At the r²SCAN+rVV10 on rev-vdW-DF2 geometries level, an ordered monolayer of the amine C4H11N (R-NH2 → RNH2*, R = butyl) on (0001) face of bare cobalt (packing density 5.44 molecules/nm², 2 per supercell) (remark: not checked against measurements; uncertain by about 0.2 μB) shows a Δμ_spin of the ferromagnetic slab (coated − uncoated) of 0.0 μB per molecule.